Calculated properties

* sodium bismuthate (space group Pn-3, No. 201): DFT (r2SCAN) O vacancy formation energy E_vac at the surface -0.24 eV
* FeLi3O4 (space group P2/c, No. 13), element: O, face: (1 0 0): r2SCAN+U O vacancy formation energy E_vac at the surface 0.10 eV
* LaMoO4 (space group C2/c): r2SCAN+U O vacancy formation energy E_vac at the surface 4.16 eV
* Nd2Te3O12 (space group P-3m1, No. 164), element: O: DFT (r2SCAN) O vacancy formation energy E_vac at the surface -0.22 eV
* R-manganese dioxide, element: O: r2SCAN+U O vacancy formation energy E_vac at the surface 1.30 eV
* MoV2TiO10 (space group P4, No. 75): r2SCAN+U O vacancy formation energy E_vac at the surface 2.46 eV
* Hf8NiBa18O36 (space group I4/mmm, No. 139), element: O: r2SCAN+U O vacancy formation energy E_vac at the surface 0.95 eV